Simulation summary

a regular Ge-Ge bond near the interface of GeO2 on Ge(001) (model 2), 0.0 Å into the Ge from interface 1, at a site bonded to 3 Ge + 1 O, Fermi level at the VBM of Ge / HISS (remark: one site in one model; not checked against measurements) / formation energy relative to the as-built neutral site at charge 0: 0.00 eV
regular Si atom (as a self-trapping site) near the interface of SiO2 on Si(001) (model 2), 2.2 Å into the amorphous SiO2 from interface 2, at a site bonded to 4 O, Fermi level at the VBM of Si / r²SCAN (remark: one site in one model; not checked against measurements) / formation energy relative to the as-built neutral site at charge 0: 0.00 eV
regular O atom (as a self-trapping site) near the interface of SiO2 on the polar faces of 4H-SiC (model 3), 1.0 Å into the amorphous SiO2 from interface 1, the Si face, (0001), of 4H-SiC against SiO2, at a site bonded to 2 Si, Fermi level at the VBM of 4H-SiC / r²SCAN (remark: one site in one model; not checked against measurements) / formation energy relative to the as-built neutral site at charge 0: 0.00 eV